Zn in place of Al at the 180° domain wall on (21-30) in wurtzite AlN, an IDB* with a kink every 2½ cells, whose step moves those kinks, charge -1, one defect per 82 Å² of wall by LDA on r2SCAN+rVV10 geometries (remark: not checked against measurements; uncorrected for its images' field, which can attract the wall) -> binding energy between defect and domain wall, E$_{b}$ > 0 for attraction 0.040 eV, magnitude of ΔE between the domains on either side of the wall 0.000 eV
pristine Cu(111), reaction Hf(MeCp)2Me(OMe) → Hf(MeCp)2(OMe)* + Me* (Hf(MeCp)2Me(OMe) = methoxo(methyl)bis(methylcyclopentadienyl)hafnium) at a full inhibitor layer of acetic acid (bound by AcOH → C2H3O2* + ½ H2; 6.7 per nm²), less one molecule per cell,, in-plane cell area 1.48 nm² by rev-vdW-DF2//r2SCAN+rVV10 (remark: not checked against measurements; a product has no bond to the surface, and might desorb; the inhibitors move aside, over an unknown barrier) -> energy of the adsorbed products relative to the separated reactants 0.67 eV
gaseous TaCl3, name: tantalum trichloride by ωB97X-D3(BJ) (remark: a ground state's spin is unsure) -> Ta–Cl distance (center to ligand) 2.258 Å, narrowest Cl–Ta–Cl angle 117 deg, widest angle at tantalum between two Ta–Cl bonds 122 deg
bare Al$_{0.5}$Ga$_{0.5}$As(110) surface, reaction PH3(g) → PH2* + H* (dissociative adsorption; PH2 goes to the Ga atom and H to the As atom) at two bonded surface atoms (bare Ga and bare As), in-plane supercell area 1.36 nm² by ωB97M-V//r2SCAN+rVV10 (remark: not checked against measurements; one random arrangement of the alloy) -> reactant adsorption energy (negative if bound) -0.79 eV, energy of reaction, from isolated reactants to product -0.53 eV
amorphous HfO2 with 6.7 OH per nm², methoxo(methyl)bis(methylcyclopentadienyl)hafnium adsorbed on a full inhibitor layer of butanethiol (bound by BuSH + OH* → C4H9S* + H2O; 3.3 per nm²), 1.19 nm² cell by HSE06-D3(BJ)//r2SCAN+rVV10 (remark: not checked against measurements; one patch of a glass that a learned potential made) -> non-dissociative adsorption energy (negative if bound) -1.09 eV
pristine Mo(110), reaction [C4H9O3P]H* + Mo(NtBu)2(NMe2)2 → [C4H9O3P]Mo(NtBu)2(NMe2)* + HNMe2 (Mo(NtBu)2(NMe2)2 = bis(tert-butylimido)bis(dimethylamido)molybdenum) at a full inhibitor layer of butylphosphonic acid (bound by BuPO3H2 → PC4H10O3* + ½ H2; 5.9 per nm²), less one molecule per cell,, in-plane cell area 1.54 nm² by rev-vdW-DF2//r2SCAN+rVV10 (remark: not checked against measurements; from a constrained structure, not a true saddle; the reference layer relaxed to a lower form) -> saddle-point energy relative to the isolated reactants 4.35 eV, activation barrier from the adsorbed state 4.91 eV
aqueous cleavage of the Si-N bond of Si(NH2)2-NH in the ring Si(NH2)2NH(SiH2NH) (a cluster model of silicon nitride) by water, 3 further explicit waters, in pure water, a second alternative to the lowest path found, associative path by ωB97M-V/C-PCM//B3LYP-D4 (remark: this method missed its lab check; ωB97M-V's Si-N barriers are far below those from measured etch rates) -> Gibbs energy of activation at 25 °C taken as the largest increase from the reactants or any preceding minimum 81.7 kJ/mol
SiO$_{2}$/Si$_{0.5}$Ge$_{0.5}$(001) strained to Si, Si atom (bonded to 1 H at 1.50 Å and 4 O at 1.68 to 1.76 Å; bonded to the added H; 3.3 Å into the amorphous SiO2 from the interface) at interstitial H (charge -1; 4.5 Å into the amorphous SiO2 from the interface) in a stack by HSE06 ΔSCF (remark: atoms' shifts narrowly missed their lab check; one small model of the interface; the alloy is an ordered stand-in; the frozen core made Si's shifts 12% too large in test molecules) -> Si 2p core-level shift (CLS) referenced to the same atom in the defect-free cell -2.13 eV
single Mo atom on unsupported pristine trigonal-prismatic (1H) monolayer WSe$_{2}$ at 4% equibiaxial tensile strain by rev-vdW-DF2 on r2SCAN+rVV10 geometries (remark: the same calculation in r2SCAN+rVV10 missed its lab check; may not be converged) -> saddle-point energy for permeation relative to the free atom -1.17 eV
appearance of Cl⁺ from gaseous CoF$_{2}$Cl under electron impact (co-products: CoF$_{2}$ + 2 e⁻) by B2GP-PLYP-D3(BJ)//ωB97X-D3(BJ) (remark: not checked against measurements) -> minimum energy thermochemically required for the reaction at 0 K 14.60 eV
1L-MoS$_{2}$ after S → F exchange of 2.9 S per nm², reaction S(surface) + 1/2 F2(g) → F(surface) + 1/2 S2(g), 1.40 nm² slab cell by RPBE//r2SCAN+rVV10 (remark: not checked against measurements) -> average reaction energy from zero to this coverage -0.07 eV
2H-WS2 (P63/mmc), C on S's site next to a vacancy of W, 2H polytype, at the measured lattice, charge 0, atom: S with 1 C at 1.80 Å and 2 W at 2.44 to 2.49 Å, 1.6 Å from the defect by DFT (r2SCAN) -> ground-state Bader charge of S -0.19 e, S Bader charge variation ΔQ with respect to the perfect lattice 0.50 e